Calculated properties

At the DFT-PBE level, a (0001) slab of Mn3Sn (P6_3/mmc) (6.4 Å film) (remark: doubtful: it includes the strain energy of another functional's geometry) shows a surface energy of 1.43 J/m2.
According to DFT (LDA), CsKNaAlH6 (F-43m) has a bulk modulus of 35 GPa.
According to revPBE+D3(BJ), a (110) film of ZnTe (about 9 Å thick, with Se for the outermost Te) has an ionization potential of 5.36 eV.
At the PBE+D3(BJ) level, a neutral Te vacancy in MoReS3Te (P3m1) (24-atom cell) shows a density of states within about 0.4 eV of the Fermi level of 0.285 states/eV per atom.
According to DFT-PBE, neutral antisite chromium on the iron sublattice in CrFeO3 (R-3) (40-atom cell, from the pure elements) has a formation energy of -1.52 eV.
According to PBE+D3, a (10-10) slab of wurtzite AlP (13.3 Å film) has a surface energy of 0.97 J/m2.
At the DFT-PBE level, an atomically thin sheet of BiSbSe2Te (R3m) (1 layer) shows an electron affinity of 4.66 eV.
At the optB86b-vdW level, a (100) slab of HfTiGe2Si2 (C2) (8.8 Å film) shows a density of states within about 0.2 eV of the Fermi level of 0.513 states/eV per atom.